Computed values

Crystal  Case  Method  Remark  Initial-state ΔBE(O 1s) vs. the O mean in the defect-free film [eV]  O 1s binding energy shift in the initial-state approximation, relative to the same atom without the defect [eV]
melt-quenched amorphous InGaZnO4 (quench rate 270 K/ps)  O atom (bonded to 2 In, 1 Ga and 1 Zn; 3.57 Å from the defect) at an O vacancy holding two H (charge +2; as one H on metal and a hydroxyl; the missing O was bonded to 1 In, 1 Ga and 2 Zn; nearest metals Ga at 1.8 Å, Zn at 2.1 Å, In at 2.3 Å, Zn at 2.5 Å and Zn at 3.3 Å)  DFT-r2SCAN  not checked against measurements; a learned potential made the glass; without the cell's charged background, about 0.2 eV higher per unit of positive charge; with the core hole its sign may differ  -0.15  -0.19